Computed values

rhombohedral scandium molybdenum oxide Sc3MoO6 in #148 | r2SCAN+U | u_rms of Sc along c at 298 K 0.064 Å | root-mean-square displacement of scandium perpendicular to the c axis at 298 K 0.062 Å | u_rms of Mo along c at 298 K 0.059 Å | root-mean-square displacement of molybdenum perpendicular to the c axis at 298 K 0.056 Å | u_rms of O along c at 298 K 0.076 Å | root-mean-square displacement of oxygen perpendicular to the c axis at 298 K 0.072 Å
alpha-strontium monouranate | DFT-r2SCAN | u_rms of Sr along c at 298 K 0.071 Å | root-mean-square displacement of strontium perpendicular to the c axis at 298 K 0.074 Å | u_rms of U along c at 298 K 0.054 Å | root-mean-square displacement of uranium perpendicular to the c axis at 298 K 0.061 Å | u_rms of O along c at 298 K 0.078 Å | root-mean-square displacement of oxygen perpendicular to the c axis at 298 K 0.083 Å
AlTaO4 in Pbcn | DFT-r2SCAN | root mean square displacement (RMSD) of Al along the crystallographic a axis at 298 K 0.062 Å | root-mean-square displacement of aluminum atoms along b at 298 K 0.056 Å | u_rms of Al along c at 298 K 0.054 Å | root mean square displacement (RMSD) of Ta along the crystallographic a axis at 298 K 0.048 Å | root-mean-square displacement of tantalum atoms along b at 298 K 0.049 Å | u_rms of Ta along c at 298 K 0.053 Å
Cs2Li3GaO4 in Ibam | DFT-r2SCAN | root mean square displacement (RMSD) of Cs along the crystallographic a axis at 298 K 0.149 Å | root-mean-square displacement of cesium atoms along b at 298 K 0.150 Å | u_rms of Cs along c at 298 K 0.140 Å | root mean square displacement (RMSD) of Li along the crystallographic a axis at 298 K 0.105 Å | root-mean-square displacement of lithium atoms along b at 298 K 0.103 Å | u_rms of Li along c at 298 K 0.128 Å
orthorhombic strontium gallium tantalum oxide Sr4GaTaO8 in #65 | DFT-r2SCAN | root mean square displacement (RMSD) of Sr along the crystallographic a axis at 298 K 0.090 Å | root-mean-square displacement of strontium atoms along b at 298 K 0.067 Å | u_rms of Sr along c at 298 K 0.090 Å | root mean square displacement (RMSD) of Ga along the crystallographic a axis at 298 K 0.057 Å | root-mean-square displacement of gallium atoms along b at 298 K 0.068 Å | u_rms of Ga along c at 298 K 0.057 Å
NaFeGe2O6 in C2/c | r2SCAN+U | root mean square displacement (RMSD) of Na along the crystallographic a axis at 298 K 0.140 Å | root-mean-square displacement of sodium atoms along b at 298 K 0.103 Å | u_rms of Na along c at 298 K 0.126 Å | root mean square displacement (RMSD) of Fe along the crystallographic a axis at 298 K 0.071 Å | root-mean-square displacement of iron atoms along b at 298 K 0.072 Å | u_rms of Fe along c at 298 K 0.072 Å
hexagonal sodium manganese sulfide Na6MnS4 in #186 | DFT-r2SCAN | u_rms of Na along c at 298 K 0.155 Å | root-mean-square displacement of sodium perpendicular to the c axis at 298 K 0.149 Å | u_rms of Mn along c at 298 K 0.114 Å | root-mean-square displacement of manganese perpendicular to the c axis at 298 K 0.109 Å | u_rms of S along c at 298 K 0.125 Å | root-mean-square displacement of sulfur perpendicular to the c axis at 298 K 0.122 Å
rhombohedral CoO24P6Ti4 in #148 | r2SCAN+U | u_rms of O along c at 298 K 0.099 Å | root-mean-square displacement of oxygen perpendicular to the c axis at 298 K 0.099 Å
ZnV2O6 in P-1 | DFT-r2SCAN | root mean square displacement (RMSD) of Zn along the crystallographic a axis at 298 K 0.096 Å | root-mean-square displacement of zinc atoms along b at 298 K 0.088 Å | u_rms of Zn along c at 298 K 0.074 Å | root mean square displacement (RMSD) of V along the crystallographic a axis at 298 K 0.074 Å | root-mean-square displacement of vanadium atoms along b at 298 K 0.067 Å | u_rms of V along c at 298 K 0.072 Å
monoclinic Cs3HO8Se2 in #11 | DFT-r2SCAN | root mean square displacement (RMSD) of Cs along the crystallographic a axis at 298 K 0.168 Å | root-mean-square displacement of cesium atoms along b at 298 K 0.145 Å | u_rms of Cs along c at 298 K 0.159 Å | root mean square displacement (RMSD) of H along the crystallographic a axis at 298 K 0.159 Å | root-mean-square displacement of hydrogen atoms along b at 298 K 0.188 Å | u_rms of H along c at 298 K 0.226 Å
monoclinic C2H3BF4LiN in #14 | r2SCAN+rVV10 | root mean square displacement (RMSD) of C along the crystallographic a axis at 298 K 0.184 Å | root-mean-square displacement of carbon atoms along b at 298 K 0.191 Å | u_rms of C along c at 298 K 0.182 Å | root mean square displacement (RMSD) of N along the crystallographic a axis at 298 K 0.214 Å | root-mean-square displacement of nitrogen atoms along b at 298 K 0.208 Å | u_rms of N along c at 298 K 0.187 Å
orthorhombic CaFeNi2O12P3 in #74 | r2SCAN+U | root mean square displacement (RMSD) of Fe along the crystallographic a axis at 298 K 0.056 Å | root-mean-square displacement of iron atoms along b at 298 K 0.072 Å | u_rms of Fe along c at 298 K 0.067 Å | root mean square displacement (RMSD) of P along the crystallographic a axis at 298 K 0.066 Å | root-mean-square displacement of phosphorus atoms along b at 298 K 0.061 Å | u_rms of P along c at 298 K 0.061 Å